Formula & Space group & System & Theory & Remark & Result & experimental value \\
\hline
Pd2AuSbSn & P3m1 & - & DFT (r2SCAN) & - & ρλ product along [001] 14.73 10⁻¹⁶ Ω m² & - \\
rhombohedral CdMgSeTe & R3m & - & r²SCAN+SOC & - & theoretical band-gap energy 1.27 eV & - \\
monoclinic AsPTe$_{3}$ & P2/m & - & r²SCAN+D3(BJ) & - & maximum phonon frequency at Γ (simulation cell) 270.6 cm^-1 & - \\
tetragonal AuRb$_{3}$I$_{2}$ & I4/mmm & - & hybrid DFT (HSE06) & doubtful & harmonic mean of the directional hole effective masses 1.901 m_0 & - \\
cubic gallium(III) nitride & - & - & DD-RSH-CAM & - & theoretical band-gap energy 3.36 eV & band gap 3.28 eV (zincblende) \\
GaAlP2 & R-3m & +3% biaxial strain in the (0001) plane & SOGGA & without LO-TO splitting & highest-frequency Γ mode without LO–TO splitting 453 cm^-1 & - \\
tetragonal ZrHfCN & I4$_{1}$md & - & DFT-PBEsol & without LO-TO splitting & highest-frequency Γ mode without LO–TO splitting 596 cm^-1 & - \\
orthorhombic Pb$_{2}$BaF$_{6}$ & Immm & 5 GPa & PET-OMat-S (machine-learned potential) & - & volume 17.6 Å3/atom & - \\
TiTa2C3 & Immm & - & PBEsol+DMFT & - & max. long-lived d moment (PM state) 0.046 μ_B; largest unscreened (instantaneous) d-shell local moment 1.507 μ_B; quasiparticle mass enhancement factor m*/m$_{b}$ 1.033 & - \\
monoclinic LuYSi$_{2}$O$_{7}$ & C2 & - & DFT-PBEsol & - & volume 12.7 Å3/atom & - \\
Ta3W2Mo & P4/mmm & - & EAM (force field) & - & bulk modulus 234 GPa & - \\
Ti3Ru3IrRh2Al3 & Imm2 & - & PET-OMat-S (machine-learned potential) & - & ΔE$_{f}$ -0.95 eV/atom & - \\